DFT-PBEsol run on Hf3Si3N8 (No. 6) finished: avg. NN distance at the Hf site (4 neighbors) = 2.020 Å
DFT-PBEsol run on HfSi3O8 (No. 160), on the lattice of GeSi3O8 (remark: doubtful) finished: avg. NN distance at the Hf site (4 neighbors) = 1.853 Å
DFT-PBEsol run on HfSi2Ge3 (No. 8) finished: avg. NN distance at the Hf site (4 neighbors) = 2.722 Å